1. Al2O3, recoiling Al atom, corundum structure, bonded to 6 O, 190-atom cell at 0 K, kicked about 3° off the line of one of its bonds, towards that neighbour, 3° from pointing at a bonded neighbour, 115° from the c axis, on a line that passes 0.1 Å from the O atom 1.9 Å ahead, one trajectory after a recoil of 39.1 eV: r²SCAN molecular dynamics excess potential energy over the defect-free crystal at t = 35.59 fs 27.45 eV, excess potential energy over the defect-free crystal at t = 55.88 fs 27.63 eV, excess potential energy over the defect-free crystal at t = 82.46 fs 22.93 eV, excess potential energy over the defect-free crystal at t = 123.1 fs 23.37 eV, excess potential energy over the defect-free crystal at t = 182.82 fs 20.73 eV